Calculated properties

We ran dielectric-dependent r²SCAN hybrid on r²SCAN geometries on niobium on the silicon sublattice at the Si core of a vacancy-type Frank partial in SiC (P6_3mc, #186) (4H, 1/4[0001] Burgers vector, ⟨11-20⟩ line, (0001) fault, lowest core configuration found, one defect per 12.3 Å of dislocation line) (remark: the same calculation in r2SCAN missed its lab check in Si) and found that its binding energy to the dislocation (positive if they attract, charge +1) is 1.33 eV.